hydrogen at an interfacial interstitial position in the NiSi$_{0.5}$Ge$_{0.5}$(10-1)/Si$_{0.5}$Ge$_{0.5}$(111) contact, 1.88×10¹⁴ per cm² / HSE (remark: an idealized interface; the same calculation in r2SCAN failed its lab check) / interstitial energy in the Si$_{0.5}$Ge$_{0.5}$ interior with respect to the main interface site 1.63 eV / energy difference, interfacial interstitial minus principal interface site 0.00 eV / total energy with the impurity replacing Ge in the first atomic layer of NiSi$_{0.5}$Ge$_{0.5}$ minus that with it at the main interface site -0.11 eV / interstitial energy in the NiSi$_{0.5}$Ge$_{0.5}$ interior with respect to the main interface site 0.63 eV
Be in place of Al or Ga at the interface of AlAs on GaAs(001), 1.56×10¹⁴ per cm² / r²SCAN / relative energy (Ga site in bulk-like GaAs vs. main interface site) -0.06 eV / ΔE vs. main interface site (Ga site, GaAs atomic layer 8) -0.05 eV / total energy with the impurity replacing Ga in the fourth atomic layer of GaAs minus that with it at the main interface site 0.00 eV / E(Ga site, 2nd GaAs atomic layer) − E(main interface site) 0.06 eV / total energy with the impurity replacing Al in the first atomic layer of AlAs minus that with it at the main interface site 0.13 eV / relative energy (Al site in bulk-like AlAs vs. main interface site) 0.34 eV
Mo in place of Ti at the interface of C49-TiSi2(010) on Si(001), 1.69×10¹⁴ per cm² / r²SCAN (remark: the contact is strongly strained; an idealized interface; this method failed its lab check) / ΔE (interstitial in Si bulk minus main interface site) 3.56 eV / energy change on moving the impurity from the main interface site to a substitutional Ti site in the second atomic plane of C49-TiSi$_{2}$ 0.00 eV / ΔE(X_Ti, bulk C49-TiSi$_{2}$), referenced to the main interface site 0.85 eV
Pt in place of Ti at the interface of C49-TiSi2(010) on Si0.5Ge0.5(001), 1.62×10¹⁴ per cm² / HSE (remark: another sort of site lies lower; an idealized interface; the same calculation in r2SCAN failed its lab check) / total energy with the impurity replacing Ge in the first atomic layer of Si$_{0.5}$Ge$_{0.5}$ minus that with it at the main interface site -0.52 eV / energy change on moving the impurity from the main interface site to a substitutional Ti site in the second atomic plane of C49-TiSi$_{2}$ 0.00 eV / ΔE(X_Ti, bulk C49-TiSi$_{2}$), referenced to the main interface site 2.16 eV